{"formula": "Fe2CoSi", "sg": "Fm-3m", "xc": "PBEsol", "ΔE_f [eV per atom]": -0.30}
{"formula": "Li3LuBi2", "sg": "P-3m1", "xc": "r2SCAN", "ΔE_f [eV per atom]": -0.76}